Simulation summary

the initially clean, siloxane-terminated α-quartz SiO2(0001) surface after adsorption of 1.4 HCl molecules per nm² (surface area of 1.44 nm² per cell) was studied in r2SCAN+rVV10 (remark: a rebuilt layer, which a real surface needn't reach), where its mean net atomic charge (Bader) of added Cl with 1 Si neighbors equals -0.78 e and its ⟨d(Cl–Si)⟩ for added Cl bonded to 1 Si equals 2.012 Å.

gaseous SiF3(OAc) was studied in PBE0-D3(BJ), where its molecular dipole moment equals 3.13 D, its HOMO level equals -8.88 eV, its computed H-L gap equals 8.19 eV, its zero point energy equals 162.4 kJ/mol, its S⦵(298 K) equals 387 J/(mol K) and its harmonic ν̃ of the most intense IR band equals 1260 1/cm.

Within r2SCAN molecular dynamics, the recoil ejection of H from the surface of (110)-oriented molybdenum with 4.8 × 10¹⁴ hydrogen atoms/cm² added to its bare surface (individual trajectory of hydrogen recoiling perpendicularly outward from the very top of the slab, initial kinetic energy 3.246 eV, 3 H–Mo bonds to the surface, 0 K, 0.84 nm² cell) is found to have an elevation of H relative to its starting height at an elapsed time of 2.22 fs of 0.54 Å, an elevation of H relative to its starting height at an elapsed time of 4.79 fs of 1.07 Å, an elevation of H relative to its starting height at an elapsed time of 7.56 fs of 1.50 Å, an elevation of H relative to its starting height at an elapsed time of 12.47 fs of 2.02 Å and an elevation of H relative to its starting height at an elapsed time of 19.79 fs of 2.54 Å.

Interstitial Si in 4H-carborundum (4H polytype, charge 0, Cs symmetry, local vibrational mode: the 2nd highest of 4 found about its light atoms, mainly a stretch of Si-Si, in a phonon gap) was studied in r²SCAN (remark: its lab check passed, but had no case like this; further local modes may be missing), where its harmonic vibrational frequency shift on substituting ³⁰Si for the defect's ²⁸Si equals -3.2 1/cm and its isotope shift of the harmonic wavenumber (³⁰Si in place of ²⁸Si at a Si 2.14 Å from the defect's Si) equals -5.1 cm-1.

Within harmonic transition-state theory on optB88-vdW//rev-vdW-DF2, the reaction Ir(MeCp)(chd)* → Ir(cyclo[CH2CHCHCHCHCH])(MeCp)* + H* on Ir(111) precovered with 7.4 O per nm² (1.61 nm² cell, chd: 1,3-cyclohexadiene) (remark: the same calculation in rev-vdW-DF2 missed its lab check on clean surfaces' barriers; any barrier to entering the layer is left out; may be too fast, as any rise to the separated fragments isn't counted) is found to have a log10 of the unblocked reaction probability per gas-surface encounter at 300 °C (no blocking by the layer) of 0.0.

the reaction Ru(tmm)(CO)3* → Ru(CH2C(CH)CH2)(CO)3* + H* on Ru/Si-terminated CsCl-type RuSi(110) (tmm: trimethylenemethane) was studied in harmonic transition-state theory on rev-vdW-DF2 (remark: this method missed its lab check on barriers; the barrier may be too low, as DFT didn't follow the whole path), where its base-10 logarithm of the forward reaction rate constant in s⁻¹ at 200 °C equals 4.6, its base-10 logarithm of the forward reaction rate constant in s⁻¹ at 300 °C equals 6.0, its base-10 logarithm of the forward reaction rate constant in s⁻¹ at 400 °C equals 7.0, its log10 of the reverse rate constant in s⁻¹ at 300 °C, per site at unit coverages equals -5.8 and its log₁₀ of the surface reaction probability per collision from the gas phase at 300 °C equals -6.9.

Within r²SCAN, an O atom (bonded to 3 In and 1 Zn; 2.41 Å from the defect) at an O vacancy holding two H (charge +2; as one H on metal and a hydroxyl; the missing O was bonded to 1 In and 3 Zn; nearest metals Zn at 2.0 Å, Zn at 2.3 Å, Zn at 2.4 Å, In at 2.4 Å and Zn at 3.2 Å) in amorphous In-Zn oxide (In:Zn = 1:3) (remark: such values missed their lab check; a learned potential made the glass) is found to have a ¹⁷O quadrupolar coupling constant C_Q of 1.90 MHz and an asymmetry parameter η of the electric field gradient tensor of 0.37.

solid Al2(C12H22N2Si2)(Me)4 (C12H22N2Si2 has SMILES C[Si](C)(C)[N-]c1ccccc1[N-][Si](C)(C)C) (crystal of discrete molecules packed in P2/c, 2 f.u. in the primitive cell) was studied in rev-vdW-DF2 (remark: this method missed its lab check on differences between like compounds; this functional's sublimation energies depend on the pseudopotentials), where its sublimation energy excluding zero-point and thermal contributions equals 120.1 kJ/mol, its approximate solid-to-gas enthalpy change at 298 K (static energy change − 2RT) equals 115.1 kJ/mol, its negative of the intermolecular lattice energy equals 125.9 kJ/mol and its conformational energy change from the in-crystal to the relaxed gas-phase geometry equals -5.8 kJ/mol.

Within CCSD(T)//ωB97X-D3(BJ), the gas-phase reaction MoOF4 + SiH3OH → MoO(OSiH3)F3 + HF (second reactant: a molecular model of a lone silanol, in its smallest model; surface modeled: silica) (remark: not checked against measurements) is found to have a ΔrH(298 K) of -9.4 kJ/mol.

Within LAK on r2SCAN geometries, a Ga atom (neighbours O at 1.82, 1.88 and 1.89 Å; nearest metal Zn at 3.16 Å; 1.81 Å from the defect) with the most spin in its sphere at an O vacancy (charge +1; the missing O was bonded to 2 Ga and 1 Zn; nearest metals Ga at 1.8 Å, Zn at 2.1 Å, Ga at 2.6 Å, Zn at 3.2 Å and Ga at 3.5 Å) in amorphous Ga-Zn oxide (Ga:Zn = 1:1) (remark: not checked against measurements; a learned potential made the glass; the isotropic part lacks core polarization; this form is never the stable one in HSE06) is found to have a Fermi contact term of the ⁶⁹Ga nucleus of 2333 MHz, a principal ⁶⁹Ga hyperfine coupling constant of smallest magnitude of 2256 MHz, a ⁶⁹Ga hyperfine coupling Ayy (intermediate-magnitude principal value) of 2256 MHz and a ⁶⁹Ga hyperfine tensor eigenvalue of greatest magnitude of 2487 MHz.

one Sb atom on free-standing monolayer h-BN with a divacancy was studied in rev-vdW-DF2 on r2SCAN+rVV10 geometries (remark: the same calculation in r2SCAN+rVV10 missed its lab check), where its binding energy at the most stable site, relative to the free atom (positive = bound) equals 5.75 eV, its ETS − E_free atom for penetration through the sheet equals -4.25 eV, its ΔE at the most stable site, relative to an adatom on the defect-free sheet equals -5.57 eV and its transition-state energy for passing through the sheet, relative to an adatom on the pristine sheet equals -4.08 eV.

The reaction MoF6 → MoF5* + F* at a full inhibitor layer of aniline (bound by aniline → C6H6N* + ½ H2; 2.0 per nm²) on clean W(110) surface (A = 1.48 nm² per cell) was studied in optB88-vdW//r2SCAN+rVV10 (remark: not checked against measurements; an unconfirmed saddle), where its ΔE‡ relative to the separated reactants equals -3.54 eV, its activation barrier from the adsorbed state equals 0.31 eV and its ΔETS = ETS(with inhibitor) − ETS(without inhibitor), best site on each surface equals -0.83 eV.

Within ωB97X-D3(BJ), gaseous RhH(CO)3 is found to have an electric dipole moment of 0.82 D.

Within rev-vdW-DF2, the reaction HBr* → Br* + H* on Si-terminated ZrSi2(021) (axes c < a < b) (remark: this method missed its lab check; the saddle is mainly another motion than the bond's breaking) is found to have a forward barrier Ea,fwd, referenced to the adsorbed reactant of 0.11 eV and an energy of the activated complex relative to the reactant in the gas phase of -0.21 eV.

The reaction Ru(C6H6)(chd) → Ru(chd)* + C6H6* (Ru(C6H6)(chd) = (benzene)(1,3-cyclohexadiene)ruthenium) at a full inhibitor layer of bis(dimethylamino)dimethylsilane (bound by SiMe2(NMe2)2 → SiC6H17N2* + ½ H2; 1.9 per nm²) on clean Ru(0001) surface (1.57 nm² supercell, gas pressure 10 Pa) was studied in transition-state theory on r2SCAN+rVV10 (remark: not checked against measurements; a higher saddle may lie on the way; an unconfirmed saddle; the inhibitors move aside, over an unknown barrier; the product can fall back, so it assumes a further step that takes 1 s; with estimated vibrations), where its log10 of the net turnover frequency in s⁻¹ at 150 °C, neglecting competing reactions equals -4.7, its log10 of the net turnover frequency in s⁻¹ at 250 °C, neglecting competing reactions equals -5.1 and its log10 of the net turnover frequency in s⁻¹ at 350 °C, neglecting competing reactions equals -6.5.

Within r2SCAN+rVV10//rev-vdW-DF2, the reaction Rh(acac)3* → Rh(CH3C(O)CHC(CH2)O)(acac)2* + H* on Rh(111) precovered with 3.8 NH per nm² (1.57 nm² cell, acac: acetylacetonate) (remark: the same calculation in rev-vdW-DF2 missed its lab check on clean surfaces' barriers; any barrier to entering the layer is left out; the slab's lower magnetic state isn't used) is found to have an energy of the activated complex relative to the reactant in the gas phase of -1.78 eV.